Computed values

Compound; System; Functional; Remark; Isotropic ¹⁷O hyperfine coupling [MHz]; Principal ¹⁷O hyperfine value (smallest in size) [MHz]; Principal ¹⁷O hyperfine value (middle in size) [MHz]; Principal ¹⁷O hyperfine value (largest in size) [MHz]
amorphous InGaZnO4; "O atom (neighbours Zn at 2.09 Å (which has 4 O), In at 2.10 Å (4 O), In at 2.29 Å (6 O), In at 2.34 Å (6 O); H at 2.17 Å; 2.17 Å from the defect) at interstitial H (charge 0; as H on metal; nearest metals Zn at 1.7 Å, In at 2.1 Å, In at 2.7 Å, In at 3.1 Å and Ga at 3.3 Å)"; HSE06 on r²SCAN geometries; "a learned potential made the glass; the structure isn't a minimum in HSE06; this form is never the stable one in HSE06"; -54.0; -20.0; -21.0; -122